{"compound": "FeNi", "space_group": "R-3m, no. 166", "system": "(10-10) surface, 3.6 Å film", "method": "PET-OMat-S (machine-learned potential)", "surface formation energy [J m-2]": 2.33}
{"compound": "Ga3In2As4Sb", "space_group": "R3m, no. 160", "system": "(11-20) surface, 6.3 Å film", "method": "PET-OMAD-S (machine-learned potential)", "surface formation energy [J m-2]": 0.55}
{"compound": "corundum-type Ti2O3", "space_group": "R-3c, no. 167", "system": "(0001) surface, 9.3 Å film", "method": "DFT (PBE)", "surface formation energy [J m-2]": 1.64}
{"compound": "LaIn3", "space_group": "Pm-3m", "system": "(111) surface, 13.9 Å film", "method": "vdW-DF-C09", "remark": "doubtful: it includes the strain energy of another functional's geometry", "surface formation energy [J m-2]": 0.96}
{"compound": "NbTa2C3", "space_group": "Immm, no. 71", "system": "(010) surface, 4.4 Å film", "method": "PET-OMat-S (machine-learned potential)", "surface formation energy [J m-2]": 1.42}
{"compound": "ZB InP", "system": "(110) surface, 12.6 Å film", "method": "PET-MAD-S 1.6+D3(BJ) (machine-learned potential)", "surface formation energy [J m-2]": 0.85, "measured": "surface energy 0.86 J/m² (single crystal, (110) face, indentation bend fracture)"}
{"compound": "Ta3B2", "space_group": "P4/mbm, no. 127", "system": "(100) surface, 6.2 Å film", "method": "DFT (PBE)", "surface formation energy [J m-2]": 3.31}
{"compound": "B2 CoHf", "space_group": "Pm-3m, no. 221", "system": "(110) surface, 8.9 Å film", "method": "DFT (PBE)", "surface formation energy [J m-2]": 1.68}
{"compound": "β-Sn3N4", "space_group": "P6_3/m, no. 176", "system": "(0001) surface, 6.9 Å film", "method": "LAK", "remark": "doubtful: it includes the strain energy of another functional's geometry", "surface formation energy [J m-2]": 1.79}
{"compound": "AlGa2NAs2", "space_group": "Imm2, no. 44", "system": "(010) surface, 7.7 Å film", "method": "PBE+D3", "remark": "doubtful: it includes the strain energy of another functional's geometry", "surface formation energy [J m-2]": 0.72}
{"compound": "ZnCd3S2Se2", "space_group": "R3m, no. 160", "system": "(11-20) surface, 10.3 Å film", "method": "PBE+D3", "remark": "doubtful: it includes the strain energy of another functional's geometry", "surface formation energy [J m-2]": 0.49}
{"compound": "CoPtNi", "space_group": "Imm2", "system": "(100) surface, 6.6 Å film", "method": "SevenNet-l3i5 (machine-learned potential)", "surface formation energy [J m-2]": 2.53}
{"compound": "Al3Cu", "space_group": "C2/m, no. 12", "system": "(010) surface, 4.2 Å film", "method": "PET-OMat-S (machine-learned potential)", "surface formation energy [J m-2]": 1.09}
{"compound": "Ti2GeSi3", "space_group": "C2", "system": "(100) surface, 4.2 Å film", "method": "PET-MAD-S 1.6 (machine-learned potential)", "surface formation energy [J m-2]": 1.46}
{"compound": "GeSiO4", "space_group": "P21212", "system": "(010) surface, 9.4 Å film", "method": "DFT (PBE)", "surface formation energy [J m-2]": 1.04}
{"compound": "CsCl-type AuLu", "system": "(110) surface, 20.0 Å film", "method": "PET-MAD-S 1.6 (machine-learned potential)", "surface formation energy [J m-2]": 1.32}
{"compound": "SnCuMn2", "space_group": "Ama2, no. 40", "system": "(100) surface, 8.6 Å film", "method": "DFT (PBEsol)", "surface formation energy [J m-2]": 1.45}
{"compound": "NiFeB", "space_group": "Fmmm, no. 69", "system": "(110) surface, 3.6 Å film", "method": "DFT (PBEsol)", "surface formation energy [J m-2]": 2.72}
{"compound": "Pb3CdTe4", "space_group": "R-3m", "system": "(11-20) surface, 11.2 Å film", "method": "DFT (PBEsol)", "surface formation energy [J m-2]": 0.38}
{"compound": "rutile TiO2", "space_group": "P42/mnm", "system": "(110) surface, 6.5 Å film", "method": "SevenNet-l3i5 (machine-learned potential)", "surface formation energy [J m-2]": 0.28, "measured": "TiO2 (rutile, P42/mnm): mean surface energy 2.2 J/m² (calorimetry)"}
{"compound": "In3AsSb2", "space_group": "P-3m1, no. 164", "system": "(10-10) surface, 7.1 Å film", "method": "MACE-MPA-0 (machine-learned potential)", "surface formation energy [J m-2]": 0.29}
{"compound": "TiGeSi", "space_group": "C2/c, no. 15", "system": "(001) surface, 4.4 Å film", "method": "PW91", "remark": "doubtful: it includes the strain energy of another functional's geometry", "surface formation energy [J m-2]": 1.52}
{"compound": "C49 TiSi2", "system": "(001) surface, 3.6 Å film", "method": "PET-OMAD-S (machine-learned potential)", "surface formation energy [J m-2]": 1.88}
{"compound": "Mo2CoS4", "space_group": "C2/m", "system": "(100) surface, 16.6 Å film", "method": "PET-OMat-S (machine-learned potential)", "surface formation energy [J m-2]": 2.31}
{"compound": "Mg3H2Cl4", "space_group": "I4/mmm, no. 139", "system": "(100) surface, 14.6 Å film", "method": "DFT (PBE)", "remark": "doubtful: it includes the strain energy of another functional's geometry", "surface formation energy [J m-2]": 0.11}
{"compound": "GaAl2Li3O6", "space_group": "C2/m, no. 12", "system": "(010) surface, 4.3 Å film", "method": "r2SCAN+D4", "surface formation energy [J m-2]": 2.54}
{"compound": "θ-CuAl2", "space_group": "I4/mcm, no. 140", "system": "(100) surface, 6.1 Å film", "method": "EAM (force field)", "surface formation energy [J m-2]": 1.28}
{"compound": "ordered Mg0.6Zn0.4O", "space_group": "Immm, no. 71", "system": "(001) surface, 15.1 Å film", "method": "DFT (r2SCAN)", "surface formation energy [J m-2]": 1.85}
{"compound": "PbCsBr3", "space_group": "I4/mcm, no. 140", "system": "(100) surface, 8.3 Å film", "method": "DFT-LDA", "remark": "doubtful: it includes the strain energy of another functional's geometry", "surface formation energy [J m-2]": 0.17}
{"compound": "Al2Ru3Nb", "space_group": "Cmmm, no. 65", "system": "(010) surface, 6.4 Å film", "method": "PET-OMat-S (machine-learned potential)", "surface formation energy [J m-2]": 2.12}
{"compound": "ordered AlP0.5As0.5", "space_group": "R3m, no. 160", "system": "(11-20) surface, 7.9 Å film", "method": "SevenNet-l3i5 (machine-learned potential)", "surface formation energy [J m-2]": 0.77}
{"compound": "NiAuLi2O4", "space_group": "I-4m2, no. 119", "system": "(100) surface, 10.8 Å film", "method": "PW91", "surface formation energy [J m-2]": 0.34}